Computed values

r²SCAN+SOC predicts that intermetallic Sr7Ag3 [P6_3mc] has a D(E) averaged from about 0.4 eV below to about 0.4 eV above EF of 0.834 states/eV per atom.
r2SCAN meta-GGA gives a neutral vacant niobium site (Va_Nb) in NbMoSe2Te2 [P-6m2] (24-atom cell, from the pure elements) (remark: doubtful: it includes the strain energy of another functional's geometry) a ΔEf of 4.61 eV.
DFT (PBEsol) gives MgCd2SSe2 [Imm2] a volume per atom of 26.2 A^3/atom.
DFT (PBEsol) predicts that the (10-10) face of scandium nickel gallium germanide (Sc3NiGa3Ge2) [P-62m] (22.9 Å film) has a D(E) averaged from about 0.2 eV below to about 0.2 eV above EF of 0.448 states/eV per atom.
DFT-LDA predicts that the (110) face of intermetallic TiNiCuAl [F-43m] (10.4 Å film) has a D(E) averaged from about 0.2 eV below to about 0.2 eV above EF of 0.689 states/eV per atom.
r²SCAN+SOC gives In substituting for Al in Y2Cu4AlGe3 [P-4m2] (1 in 4) a ΔE_sub of 0.65 eV.
DFT (PBEsol) predicts that neutral hydrogen in an interstitial position (H_i) in intermetallic Ti2RuRh [Fm-3m] (32-atom cell, from the pure elements) has a ΔEf of 0.11 eV.
HSE06 hybrid DFT predicts that the (100) face of intermetallic Rh5Cu [C2/m] (11.9 Å film) (remark: doubtful: it includes the strain energy of another functional's geometry) has a specific surface energy of 2.43 J m⁻².
DFT (PBEsol) gives Ti4Ni4GeSi3 [Pm] (remark: doubtful: the average over energy may be far from the value at the Fermi level itself, and can even change the other way) a D(E) averaged from about 0.4 eV below to about 0.4 eV above EF of 0.536 states/eV per atom.
DFT (PBEsol) gives the (110) surface of TiRuCoGe [F-43m] (6.3 Å film) a mean nearest-neighbor separation of 2.466 Å, an extent of the slab's atomic coordinates along the surface normal of 4.391 Å and a min. internuclear distance of 2.378 Å.
DFT-LDA predicts that neutral nitrogen in an interstitial position (N_i) in titanium phosphide (Ti4P3) [I-43d] (28-atom cell) has a D(E) averaged from about 0.4 eV below to about 0.4 eV above EF of 0.664 states/eV per atom.
HSE06+D3 gives a sheet of Bi5SbSe2Te7 [Cm] (1 layer) a CBM depth below vacuum of 4.41 eV.
r2SCAN meta-GGA predicts that the (110) face of intermetallic MoFe4 [I4/m] (13.5 Å film) (remark: doubtful) has a specific surface energy of 2.79 J m⁻².
HSE06 hybrid DFT gives a neutral vacant palladium site (Va_Pd) (site 2 of 7) in intermetallic Pd11In5 [P2/m] (32-atom cell) a D(E) averaged from about 0.4 eV below to about 0.4 eV above EF of 0.227 states/eV per atom.
PET-OMAD-S (machine-learned potential) gives neutral carbon in an interstitial position (C_i) in intermetallic CaY3Ag4 [P4/mmm] (32-atom cell, from the pure elements) a ΔEf of 0.95 eV.
r2SCAN meta-GGA gives an arsenic atom occupying a nitrogen lattice site (As_N) in Hf4TiCN4 [I4/m] (1 in 16) a lattice parameter along the a axis of 7.214 Å, a unit cell dimension c of 4.539 Å, an average distance from the impurity site to the 6 nearest atoms of 2.466 Å and a change in average atomic volume of 3.485 %.
MN15-L gives beta′-Mg9Si5 (remark: doubtful: the average over energy may be far from the value at the Fermi level itself, and can even change the other way) a D(E) averaged from about 0.4 eV below to about 0.4 eV above EF of 0.037 states/eV per atom.
DFT (PBEsol) predicts that the (100) face of ordered Zr0.75Ti0.25N [I4/mmm] (4.5 Å film) (remark: doubtful) has a D(E) averaged from about 0.2 eV below to about 0.2 eV above EF of 0.477 states/eV per atom.
DFT (PBEsol) predicts that an indium atom occupying an aluminum lattice site (In_Al) in intermetallic Au7Al3 [P6_3mc] (1 in 12) has a ΔE_sub of 0.52 eV.
DFT-LDA predicts that HgGaTeI [P3m1] has a compression modulus of 35 GPa.
DFT (PBEsol) gives an erbium atom occupying a tantalum lattice site (Er_Ta) in tantalum telluride (TaTe4) [C2/c] (1 in 6) a lattice parameter along the a axis of 9.210 Å, a lattice constant b of 9.227 Å, a unit cell dimension c of 6.885 Å, an average distance from the impurity site to the 8 nearest atoms of 3.014 Å and a change in average atomic volume of 1.734 %.
BEEF-vdW predicts that the (001) face of Zr2BN [Cmcm] (4.8 Å film) (remark: doubtful: it includes the strain energy of another functional's geometry) has a specific surface energy of 2.52 J m⁻².
PET-OMAD-S+D3(BJ) (machine-learned potential) gives Mo2SSe2Te [Cm] a compression modulus of 69 GPa.
r2SCAN meta-GGA gives the neutral chlorine self-interstitial (Cl_i) in rubidium chromium chloride (RbCrCl3) [P-1] (30-atom cell) (remark: not the ground state) a net magnetic moment of the simulation cell (spin only) of 23 μ_B and a largest local spin magnetic moment μ_spin of 3.570 μ_B.
HSE06 hybrid DFT gives the (110) face of intermetallic Y3Co2Ni [P4/mmm] (7.0 Å film) a calculated band gap Eg of 0.00 eV.
r2SCAN meta-GGA predicts that an aluminum atom occupying a zinc lattice site (Al_Zn) (next to 2 Ag, 2 Ti and 8 Zn) in intermetallic TiAgZn6 [P4/mmm] (1 in 24) has a lattice parameter along the a axis of 4.088 Å, a unit cell dimension c of 7.063 Å, an average distance from the impurity site to the 12 nearest atoms of 2.776 Å and a change in average atomic volume of 0.369 %.
r2SCAN meta-GGA gives La2Cu3Ga4Ge [P-4m2] a D(E) averaged from about 0.4 eV below to about 0.4 eV above EF of 0.377 states/eV per atom.
r2SCAN meta-GGA gives the (010) surface of Ta3Nb2Fe [Cmmm] (13.5 Å film) a D(E) averaged from about 0.2 eV below to about 0.2 eV above EF of 1.112 states/eV per atom, a spin polarisation near the Fermi level of 5.48 % and a largest local spin magnetic moment μ_spin of 2.100 μ_B.
HSE06 hybrid DFT predicts that the (100) face of intermetallic YbGa2Al2 [I4/mmm] (4.1 Å film) has a calculated band gap Eg of 0.00 eV.
r2SCAN meta-GGA predicts that Sr4SnSiO8 [F222] has a ΔEf of -2.89 eV/atom.
DFT (PBEsol) gives the (10-11) face of intermetallic TiAu3Zn3 [R-3] (11.0 Å film) a specific surface energy of 0.94 J m⁻².
r2SCAN meta-GGA gives Zn substituting for Al in W3Al [Pm-3n] (1 in 8) a D(E) averaged from about 0.4 eV below to about 0.4 eV above EF of 0.353 states/eV per atom.